niobium gallium carbide MAX phase, neutral carbon-site vacancy, 32-site supercell
functional: DFT (PBE)
density of states N(E) averaged over approximately EF ± 0.4 eV: 0.485 states/eV per atom

TaNbP₂ in Cm, germanium-on-phosphorus substitution (site 1 of 6), 16.7% Ge substitution
functional: DFT (PBEsol)
remark: doubtful
density of states N(E) averaged over approximately EF ± 0.4 eV: 0.350 states/eV per atom

Zr₂TaC₃ in P3̄m1
functional: DFT (r2SCAN)
density of states N(E) averaged over approximately EF ± 0.4 eV: 0.230 states/eV per atom

Nb₂VCN₂ in I4/mmm
functional: optB88-vdW
density of states N(E) averaged over approximately EF ± 0.4 eV: 0.542 states/eV per atom